Simulation summary

clean β-Mo<sub>2</sub>N (001) surface, ordered monolayer of the amine C4H11N (R-NH2 → RNH2*, R = butyl), areal density 5.54 nm⁻², 1-molecule supercell; rev-vdW-DF2 (remark: not checked against measurements; r2SCAN+rVV10's magnetism here may be an artefact); Φ<sub>bare</sub>: 4.14 eV
amorphous Ga-Zn oxide (Ga:Zn = 1:1), Ga atom (bonded to 4 O; 3.60 Å from the defect) at an O vacancy holding one H (charge +1; as H on metal; the missing O was bonded to 2 Ga and 1 Zn; nearest metals Ga at 1.8 Å, Zn at 2.0 Å, Ga at 3.1 Å, Ga at 3.5 Å and Zn at 3.6 Å); r2SCAN meta-GGA (remark: such values missed their lab check; a learned potential made the glass); ⁷¹Ga quadrupolar coupling constant C_Q: 26.1 MHz; η (EFG): 0.32
tantalum aluminum carbide (Ta<sub>2</sub>AlC) (P6<sub>3</sub>/mmc, #194), tin diffusing interstitially; r2SCAN meta-GGA; μ(Sn) at the transition state: 0 μB; V<sub>rel</sub> (saddle point): 19.3 Å^3; nearest tin-aluminum distance at the transition state: 2.61 Å; nearest tin-tantalum distance at the transition state: 2.70 Å
4H-SiC (P63mc), Cl on C's site next to Ti on Si's site, 4H polytype, charge +1, spin 1, on the quasi-cubic site of C and the quasi-cubic site of Si, about Cs symmetry, nucleus: Ti with 4 C at 1.96 to 2.38 Å, 1 Cl at 2.41 Å and 1 Si at 2.63 Å, part of the defect and with the most spin; HSE06 hybrid DFT (remark: transition-metal guests' couplings missed their lab check; the ground state is unsure; much of the isotropic part may be the PAW potential's error; the orbital term is left out, and may be large); isotropic hyperfine parameter a for ⁴⁷Ti: 18.2 MHz
InGaZnO<sub>4</sub> quenched into the amorphous state at 3 K ps⁻¹, O atom (neighbours Ga at 1.93 Å (which has 4 O), In at 2.11 Å (5 O), In at 2.20 Å (5 O)), non-defective cell, melt-quench realization 6, spectrum broadened by 1 eV, photon energies calibrated using the experimental ZnO peak; LAK with a full core hole on r²SCAN geometries (remark: not checked against measurements; a learned potential made the glass); X-ray absorption cross-section σ at O K-edge peak 1 of 5: 0.74 Mb; maximum cross-section σ<sub>max</sub> of O K-edge absorption peak 2 of 5: 0.68 Mb; absolute height of the 3rd of 5 oxygen K-edge absorption peaks: 0.84 Mb; cross section at the 4th of 5 maxima in the O K-edge XANES: 0.71 Mb; cross section at the 5th of 5 maxima in the O K-edge XANES: 0.38 Mb
reaction Al(hfac)(CH<sub>3</sub>)<sub>2</sub>* → Al(CH<sub>3</sub>)<sub>2</sub>* + hfac* on Cu(111), hfac: hexafluoroacetylacetonate; optB88-vdW//rev-vdW-DF2 (remark: this method puts whole depositions too far uphill); reaction energy for separately adsorbed reactants and products: 1.37 eV
the reaction Sc(N(CH3)2)3* → Sc(CH3NCH2)(N(CH3)2)2* + H* on Al/Sc-terminated Al3Sc(111) precovered with 5.4 C2H5 per nm², 2.03 nm² cell; harmonic transition-state theory on RPBE//rev-vdW-DF2 (remark: the barrier may be too high, as the path starts above the reactants' lowest state; may be too fast, as any rise to the separated fragments isn't counted); log10 of the unblocked reaction probability per gas-surface encounter at 300 °C (no blocking by the layer): -24.3
In<sub>2</sub>O<sub>3</sub> in the amorphous phase, O atom (bonded to 3 In; 3.75 Å from the defect) at an O vacancy (charge +2; the missing O was bonded to 3 In; nearest metals In at 2.2 Å, In at 2.4 Å, In at 2.6 Å, In at 3.0 Å and In at 3.4 Å); LAK on r²SCAN geometries (remark: such values missed their lab check; a learned potential made the glass); ¹⁷O quadrupolar coupling constant C_Q: 3.07 MHz